DFT results

Crystal & Space group & Case & Method & Remark & Result \\
\hline
HfO2 & P21212 & N substituting for O (site 3 of 3), 12.5% N & PBEsol & - & total magnetic moment per cell 1 μB; max. atomic spin moment ms 0.513 μB \\
Hf2Zr3N5 & No. 166 & - & PW91 & doubtful: it includes the strain energy of another functional's geometry & E_form -1.80 eV atom⁻¹ \\
TiGeO4 & No. 65 & (010) slab, 13.0 Å slab & LAK & - & calculated energy gap 1.90 eV \\
W2Mo5 & No. 166 & (0001) slab, 6.3 Å slab & PBE & - & calculated energy gap 0.00 eV \\